{"formula": "As4 Ba2 Mn3 O2 Ti1", "sg": "Fmmm", "xc": "DFT-PBEsol", "remark": "not the ground state", "Mn–neighbour distance averaged over the 2 closest atoms [Å]": 1.990}